| Formula | Symmetry | Case | Method | Remark | Result |
|---|---|---|---|---|---|
| the reaction Al(N(CH3)2)F2* → Al(N(CH3)2)F* + F* on Al/Ir-terminated IrAl(110) | - | - | RPBE//rev-vdW-DF2 | this method puts whole depositions too far uphill | reaction energy E_rxn, non-interacting separate adsorbates 0.59 eV |
| hydrogen interstitial (H_i) in a-In-Ga-Zn-O with In:Ga:Zn = 1:3:2 | - | 168-atom sample no. 7 | HISS + transition-state theory with r2SCAN prefactors | a learned potential made the glass; the activation energy is too high, to judge by measurements | log10 diffusion coefficient (cm²/s) of the defect with charge +1 at T = 100 °C -16.8; log10 diffusion coefficient (cm²/s) of the defect with charge +1 at T = 200 °C -13.7; log10 diffusion coefficient (cm²/s) of the defect with charge +1 at T = 300 °C -11.7; log10 diffusion coefficient (cm²/s) of the defect with charge +1 at T = 400 °C -10.3 |
| bilayer-stepped 4H-SiC(0001), otherwise H-saturated | - | reaction SiH2Cl* + H* → SiH2* + HCl(g) (elimination from an adsorbed fragment; the group's Cl leaves with the other site's H) at an atom of a step's edge and the lower terrace's nearest (C-SiH2Cl and Si-H), 2.62 nm² cell | r2SCAN+rVV10 | the reference surface relaxed to a lower form | transition-state interatomic distance of the Cl–H bond made in the reaction 1.71 Å; R(Si-Cl) in the transition-state geometry, bond broken 2.84 Å; R(Si-H) in the transition-state geometry, bond broken 1.92 Å; lower bound on ν_imag at the transition state 877 cm⁻¹ |
| bilayer of H-WSTe (S-W-Te from the bottom) on WSe2 in AbA BcB stacking | - | sites lettered from the bottom, anions in capitals, strained to a common lattice | rev-vdW-DF2 | not checked against measurements; sensitive to the choice of valence shells | spacing of the atomic planes bounding the van der Waals gap 3.032 Å |
| the reaction Ru(CH3CH)Cp(CO)2* → RuCp(CO)2* + CH3CH* on Ru(10-11) | - | - | harmonic transition-state theory on optB88-vdW//rev-vdW-DF2 | the same calculation in rev-vdW-DF2 missed its lab check on barriers; the barrier may be far too high, as the path may not begin at the reactant's lowest pose | lg(k_fwd/s⁻¹) at 200 °C 6.4; lg(k_fwd/s⁻¹) at 300 °C 7.6; lg(k_fwd/s⁻¹) at 400 °C 8.5; log₁₀(k_−1/s⁻¹), reverse step, per site with θ = 1 for each reacting adsorbate, T = 300 °C 3.7 |
| CH3CNCH3/NiAl(110) with mixed Al/Ni termination | - | - | r2SCAN+rVV10//rev-vdW-DF2 | the same calculation in rev-vdW-DF2 missed its lab check | E_f [CH4(g)/NH3(g)/H2(g) reference] 2.88 eV |
| elementary step CH3CH2CH3* → CH3CH2CH2* + H* on Si-terminated MoSi2(10-11) (hexagonal phase) | - | - | r2SCAN+rVV10//rev-vdW-DF2 | the same calculation in rev-vdW-DF2 missed its lab check | intrinsic activation energy of the surface step, from the adsorbed reactant 1.46 eV; TS energy vs. gas-phase reactant 1.13 eV |
| TiN (titanium(III) nitride) | Fm-3m | freestanding [111]-oriented nanowire, 0.94 nm in diameter,, 54 atoms per repeat, as Ti27N27, 300 K, current along the wire, by projection on atomic spheres | r²SCAN | magnetic here, unlike the bulk, perhaps spuriously; functionals differ widely on its moments; the k-mesh may miscount a channel | G_undercoordinated/G_total (ballistic) 68.0 % |
| SiH3(NiPr2) on hydroxylated h-La2O3(0001) (10.0 OH/nm²) | - | coverage 0.83 per nm², intact | HSE06-D3//r2SCAN+rVV10 | not checked against measurements; one of several forms of this termination; the surface is metastable, as it has a lower form | binding energy to the surface (negative if bound) -1.26 eV |
| baddeleyite-type hafnium dioxide | - | aluminum-on-hafnium substitution (Al(Hf)), charge 0, spin 1/2, about C1 symmetry, nucleus: Hf with 7 O at 2.04 to 2.29 Å, 2.29 Å from the atom with the most spin | HSE06 | a lower, rearranged state exists; the isotropic part lacks core polarization | ¹⁷⁷Hf HFC principal value Aii (lowest in magnitude) -13.0 MHz; hafnium-177 hyperfine interaction tensor eigenvalue with the middle absolute value -13.6 MHz; ¹⁷⁷Hf A-tensor eigenvalue of largest magnitude -15.5 MHz |
| the reaction CH2CHC(O)CHCHCHCH* → CH2CHC(O)CHCHCHC* + H* on Ni(111) | - | - | r2SCAN+rVV10//rev-vdW-DF2 | the same calculation in rev-vdW-DF2 missed its lab check; close to its periodic image, so may depend on the cell's size | intrinsic activation energy of the surface step, from the adsorbed reactant 0.55 eV |
| POCl3 on the hydroxylated (0001) face of alpha-phase Al2O3 bearing 15.3 bridging OH nm⁻² | - | coverage 0.73 per nm², intact | rev-vdW-DF2//r2SCAN+rVV10 | not checked against measurements | binding energy to the surface (negative if bound) -0.49 eV |
| zircon-type hafnium(IV) silicate | - | missing hafnium atom (V(Hf)), charge -2, atom: O with 1 O at 1.49 Å, 1 Si at 1.71 Å and 1 Hf at 2.35 Å, 2.3 Å from the defect | r²SCAN | - | ground-state partial charge on oxygen from Bader analysis -0.85 e; defect-induced change in the Bader charge on oxygen 0.63 e |
| GeSi3 | P-4m2 | sodium-on-germanium substitution (Na(Ge)), an ordered alloy | HSE06 | this charge state isn't settled | nearest-neighbor Na-Si distance (charge state -2) 2.74 Å; distance of the Na atom from the lattice site, charge -2 1.01 Å |
| α-cristobalite SiO2(101) with 4.9 single silanols per nm² | - | etch step (*O)3Si(NH2) + HF(g) + H2O(g) → (*O)3SiF + H2O(g) + NH3(g) (HF replacing NH2, with H2O as the proton's relay), 1.63 nm² cell | HSE06-D3(BJ)//r2SCAN+rVV10 with a ωB97M-V cluster correction | not checked against measurements | energy of co-adsorption of both molecules prior to reaction (exothermic negative) -1.22 eV; energy of reaction for infinitely separated reactants and products -0.58 eV; energy change on forming the adsorbed products from the separated reactants -1.77 eV; E(both gaseous products desorbed) − E(both adsorbed) 1.19 eV |
| dissociation of an isolated PClBr2 molecule into PBr2 and Cl⁻ upon capture of a free electron | - | - | ωB97M-V//ωB97X-D3(BJ) | not checked against measurements | thermochemical threshold at 0 K -0.32 eV |